1. Al3Ti (space group I4/mmm), nearest-neighbor C_i–Vac_Al pair, vacant Al 2b site, D0_22 (TiAl3-type) lattice: r2SCAN (remark: not checked against measurements) E_f − E_f,min for C sites, Al-rich limit bounded by zero native defect formation energy 2.17 eV, E_f − E_f,min for C sites, Ti-rich limit bounded by zero native defect formation energy 1.50 eV, relative formation energy of C (most stable site = 0) at chemical potentials midway between the two limits 1.83 eV
2. CaSi (space group Cmcm), nearest-neighbor C_i–Vac_Ca pair: PBEsol (remark: not checked against measurements; only metastable, as the same atoms are lower as a pair) E_f − E_f,min for C sites, Ca-rich limit bounded by zero native defect formation energy 4.58 eV, E_f − E_f,min for C sites, Si-rich limit bounded by zero native defect formation energy 0.77 eV, relative formation energy of C (most stable site = 0) at chemical potentials midway between the two limits 2.04 eV